Simulation summary

- SrAg2S2 (P-3m1), (0001) surface, 20.7 Å film: r2SCAN surface energy 0.41 J/m2
- uranium cobalt germanide UCoGe (Pnma), (010) face, film 4.3 angstroms in thickness: MACE-MPA-0 (machine-learned potential) surface energy 1.34 J/m2
- titanium oxide Ti6O (Cmmm), (010) face, film 8.1 angstroms in thickness: PBEsol surface energy 2.73 J/m2
- TaW2 (C2/m), (001) surface, 12.1 Å film: vdW-DF-cx (remark: doubtful: it includes the strain energy of another functional's geometry) surface energy 3.97 J/m2
- (100)-oriented Ba4PBiO surface (I4mm), film 7.7 angstroms in thickness: r2SCAN+rVV10 (remark: doubtful: it includes the strain energy of another functional's geometry) surface energy 0.71 J/m2
- magnesium lead selenide MgPbSe2 (R3m), (11-20) face, film 10.0 angstroms in thickness: MACE-MPA-0 (machine-learned potential) surface energy 0.31 J/m2
- calcium palladium platinum germanide CaPdPtGe2 (I-4m2), (100) face, film 8.6 angstroms in thickness: r2SCAN+SOC surface energy 0.99 J/m2
- ytterbium nickel silicide YbNi2Si2 (I4/mmm), (100) face, film 5.8 angstroms in thickness: r2SCAN+SOC (remark: doubtful: it includes the strain energy of another functional's geometry) surface energy 1.80 J/m2